First-principles data

## FO4Tm3 (No. 12)
r²SCAN results
atomic volume: 12.7 Å³ per atom

## Be13Cu2Te14 (No. 6)
r²SCAN+rVV10 results
net magnetic moment μ: 0.00 μB per atom

## Bi2O4Sr(100) surface (No. 12)
r²SCAN+rVV10 results
ionisation energy: 4.82 eV

## Po2Te3 (R-3m)
PBEsol results
smallest principal value of the phonon-limited resistivity tensor at 300 K with spin-orbit coupling (SOC): 20.21 μΩ·cm
anisotropy of the resistivity tensor (largest/smallest eigenvalue) with spin-orbit effects: 1.52
ρ_ph(77 K) from Ziman's formula (SOC included): 5.17 μΩ·cm
phonon-limited temperature coefficient of resistivity α (300 K, SOC included): 0.339 % per K
τ_Drude (300 K, SOC): 4.5 fs
plasma frequency (PBEsol+SOC): 6.90 eV

## PdPt2S3 (No. 131)
r²SCAN results
atomic volume: 18.7 Å³ per atom

## CoNi(211) surface (No. 221)
r²SCAN results
surface energy: 2.06 J/m2

## BaLaMgN4Ta (No. 14)
r²SCAN results
net magnetic moment μ: 0.00 μB per atom

## AlCrN4O2P2 (No. 26)
r²SCAN results
bulk modulus: 245 GPa